Computed values

AlN(0001), with three F for every four top Al atoms, surface Al atom (bonded to F and 3 N; 1.7 Å below the adsorbate-free surface's top heavy atom) beside intact adsorbed acetic acid, coverage 1.00 per nm² by r2SCAN+rVV10 (remark: the slab has an unscreened polarization field; a bond of the surface opens) -> bonded Al–F distance 1.66 angstrom, distance from Al to its nearest bonded N neighbour 1.89 angstrom, maximum bond distance r<sub>max</sub>(Al–N) 1.92 angstrom